Ni₃Rh₂ in Immm, (100) plane strained biaxially by -1.5%
functional: DFT-r2SCAN
lowest ω_opt(Γ) (< 0 if imaginary): 108.6 cm-1

InKO₂ in R3̄m
functional: PBEsol+D4
lowest ω_opt(Γ) (< 0 if imaginary): 116.7 cm-1
⟨ε∞⟩: 3.957
isotropically averaged refractive index n(λ → ∞): 1.989
birefringence Δn (ne − no): -0.188